Simulation summary

methylated a-SiO$_{2}$ slab modeling SiOCH, bearing 2.8 Si-CH$_{3}$ groups and 1.4 OH groups per nm², (1,3-cyclohexadiene)(p-cymene)ruthenium adsorbed, 1.45 nm² cell, gas at 10 Pa by transition-state theory on optB88-vdW//r2SCAN+rVV10 (remark: not checked against measurements; one patch of a glass that a learned potential made; the slab may have a lower form) -> log10(θ) at adsorption-desorption equilibrium for the intact molecule, 250 °C, reactions ignored -4.3